## freestanding (111)-oriented Hf0.5Zr0.5O2 thin film 5 cation layers thick, cut from the ferroelectric orthorhombic Pca2_1 phase, polar c axis, alternating Hf and Zr planes, under +3% biaxial strain, clean surfaces
r2SCAN+rVV10 results
remark: not checked against measurements; includes the effect of the field from its faces' net charge
half the slab's total excess 2D stress along the 7.36 Å lattice vector (tensile positive): 1.97 N/m
surface excess stress per side of the slab, at right angles to the 7.36 Å cell axis (negative if compressive): -0.33 N/m
magnitude of the excess stress σxy per face (x along the 7.36 Å cell edge): 0.35 N/m